DFT results

## NaTaO3 crystallized in a perovskite lattice, -2% biaxial strain in the (001) film plane, Pnma symmetry, axes of the pseudocubic cell with a ≤ b
PBEsol on r2SCAN+rVV10 geometries results
remark: not checked against measurements
mean Born effective charge Z*aa of Na: 1.06 e
mean Born effective charge Z*bb of Na: 1.06 e
⟨Z*cc⟩ of Na: 1.07 e
mean Born effective charge Z*aa of Ta: 8.25 e
mean Born effective charge Z*bb of Ta: 8.25 e
⟨Z*cc⟩ of Ta: 8.25 e